First-principles data

Task: estimate the RPBE on r2SCAN geometries result for the recoil ejection of MgF3 from the surface of fluorinated MgO(111), with 13.1 bridging F per nm² (outward kick normal to the surface on all of MgF₃ including shared ligands, 3 Mg-O and 6 F-Mg bonds to the surface, Mg 0.96 Å below the highest atom, A = 0.91 nm², T = 0 K) (remark: not checked against measurements).
Answer: frozen-geometry removal energy E_rem of neutral MgF₃ 12.25 eV

Task: estimate the r2SCAN+rVV10 on r2SCAN geometries result for the recoil ejection of CuF from the surface of initially clean Cu(111) with 6.1 F atoms added per nm² (kick along the outward normal to the group CuF as a whole with ligands that it shared with its neighbours, which has 9 Cu-Cu and 2 F-Cu bonds to the surface and whose Cu lies 1.44 Å below the highest atom, 0.66 nm² cell at 0 K) (remark: the same calculation in r2SCAN missed its lab check on differences between elements' cohesive energies).
Answer: frozen-geometry removal energy E_rem of neutral CuF 5.32 eV

Task: estimate the DFT-r2SCAN result for the recoil ejection of H from the surface of HF-treated Si(110) (starting termination of one H per top Si, uptake of 2.4 HF per nm²) (H recoil perpendicular to and away from the surface, site 0.70 Å below the outermost atom, 1 H–Si surface bond, cell area 1.25 nm², 0 K) (remark: this method missed its lab check on differences between elements' cohesive energies).
Answer: neutral H removal energy at frozen geometry 3.64 eV

Q: What does DFT-r2SCAN give for the recoil ejection of SiF from the surface of reconstructed variant of F-bearing amorphous SiO₂ (whole SiF group kicked along the outward surface normal, 3 Si–O bonds to the surface, group's Si atom 1.22 Å below the topmost atom, 1.45 nm² cell, 0 K) (remark: not checked against measurements; a learned potential made the glass)?
A: The frozen-geometry removal energy E_rem of neutral SiF is 16.31 eV.

Task: estimate the RPBE on r2SCAN geometries result for the recoil ejection of MoCl from the surface of initially clean Mo(100) with 7.6 Cl atoms added per nm² (MoCl kicked as a unit along the outward surface normal, shared ligands included, bound by 9 Mo-Mo, 1 Mo-Cl and 1 Cl-Mo bonds, Mo 2.03 Å below the topmost atom, 0.79 nm² supercell, T = 0 K) (remark: the same calculation in r2SCAN missed its lab check on differences between elements' cohesive energies).
Answer: frozen-geometry removal energy E_rem of neutral MoCl 6.80 eV

Q: What does DFT-r2SCAN give for the recoil ejection of HfF4 from the surface of fluorinated monoclinic HfO2(001), with 7.6 bridging F per nm², then modified (O replaced by 2 F: 0.9 per nm²) (kick along the outward normal to the group HfF4 as a whole with ligands that it shared with its neighbours, which has 3 Hf-O and 3 F-Hf bonds to the surface and whose Hf lies 1.70 Å below the highest atom, 1.06 nm² cell at 0 K) (remark: not checked against measurements)?
A: The frozen-geometry removal energy E_rem of neutral HfF₄ is 11.44 eV.

Q: What does PBEsol on r2SCAN geometries give for the recoil ejection of Al from the surface of reconstructed OH-terminated a-Al₂O₃ surface (Al bonded to 4 O atoms of the slab and 3.04 Å lower than the highest atom, initial velocity along the outward normal, 1.11 nm² supercell, T = 0 K) (remark: not checked against measurements; a learned potential made the glass)?
A: The neutral Al removal energy at frozen geometry is 16.78 eV.

Q: What does r2SCAN+rVV10 on r2SCAN geometries give for the recoil ejection of SiHO2 from the surface of Si₀.₅Ge₀.₅(100)-(2×1) with one H on each dimer atom, then O added at 6.5 per nm² (kick along the outward normal to the group SiHO2 as a whole with ligands that it shared with its neighbours, which has 1 Si-O, 1 O-Ge and 1 O-Si bonds to the surface and whose Si lies 1.21 Å below the highest atom, 1.22 nm² cell at 0 K) (remark: not checked against measurements)?
A: The frozen-geometry removal energy E_rem of neutral SiHO₂ is 12.42 eV.

Task: estimate the r2SCAN+rVV10 on r2SCAN geometries result for the recoil ejection of Al from the surface of initially clean Al(110) with 1.1 O atoms added per nm² (surface-normal outward recoil, Al with 6 Al-Al / 1 Al-O bonds to the surface, 0.43 Å below the topmost atom, lateral cell 0.90 nm², 0 K) (remark: the same calculation in r2SCAN missed its lab check on differences between elements' cohesive energies).
Answer: neutral Al removal energy at frozen geometry 4.83 eV

Q: What does DFT-r2SCAN give for the recoil ejection of F from the surface of rearranged form of fluorinated rutile TiO2(110), with terminal F and bridging F (outward normal impulse on an outermost fluorine atom bound to 1 surface titanium atom, 1.15 nm² simulation cell at 0 K) (remark: not checked against measurements)?
A: The neutral F removal energy at frozen geometry is 5.76 eV.